Calculated properties

With hybrid DFT (HSE06), we obtain for YCuOS (P4/nmm) a lattice constant a of 3.813 Å, a lattice constant c of 8.392 Å, a density of 5.457 g/cm³, a mean distance to the nearest neighbour of 2.313 Å and a mean distance from S to its 4 nearest neighbours of 2.411 Å.
With SevenNet-l3i5+D3(BJ) (machine-learned potential), we obtain for NaPSe$_3$ (C2/m) (remark: doubtful: it relaxed to a cell whose proportions differ from the given one's by over 8%; without LO-TO splitting) a top optical phonon of 442 cm-1.
With DFT (r2SCAN), we obtain for niobium incorporated on the gallium sublattice (Nb$_{\mathrm{Ga}}$) in rock-salt GaN (Fm$\bar{3}$m) (1 in 27) (remark: doubtful: the moment doesn't fit the electron count, so bands are partly filled on this k-mesh) a computed widest gap near the Fermi level of 1.316 eV and a computed gap between filled and empty levels of 0.000 eV. In experiments on undoped GaN (wurtzite, P63mc), the band gap is 3.45 eV (298 K).
With DFT (r2SCAN), we obtain for arsenic incorporated on the silicon sublattice (As$_{\mathrm{Si}}$) in Au$_2$Si (Fm$\bar{3}$m) (1 in 16) a lattice constant a of 6.007 Å, a mean distance from the doped site to its 8 nearest neighbours of 2.763 Å and a change in volume per atom of 0.945 %.
Calculations on cubic K2MnH6 (#225) with DD-r2SCANH yield a computed band gap of 5.88 eV.
With hybrid DFT (HSE06), we obtain for a neutral phosphorus self-interstitial (P$_{\mathrm{i}}$) in Al$_7$P$_6$Sb (R3) (56-atom cell) a computed widest gap near the Fermi level of 0.828 eV and a computed gap between filled and empty levels of 0.000 eV.
With DFT (LDA), we obtain for an isolated sheet of TaBSe (R$\bar{3}$m) (1 layer) a density of states within about 0.2 eV of the Fermi level of 0.209 states/eV per atom.
With hybrid DFT (HSE06), we obtain for BiAlTe$_3$ (P2$_1$/m) (remark: doubtful: it includes the strain energy of another functional's geometry) an energy of formation of -0.34 eV/atom.
With PET-OMat-S+D3(BJ) (machine-learned potential), we obtain for the (11-20) surface of Ce2N2Se (P-3m1) (5.8 Å film) a surface energy of 1.24 J/m2.
Calculations on the (11-20) surface of In2CoNiSb2 (R3m) (8.7 Å film) with DFT (r2SCAN) yield a surface energy of 0.82 J/m2.
Calculations on a neutral nickel antisite on the copper site (Ni$_{\mathrm{Cu}}$) in Ni$_7$Cu$_2$ (P$\bar{3}$1m) (27-atom cell, Ni-rich) with DFT (r2SCAN) yield a defect formation energy of 0.06 eV.
Calculations on the (001) surface of HfWS4 (P21) (11.7 Å film) with TASK (remark: doubtful) yield a work function of 4.54 eV.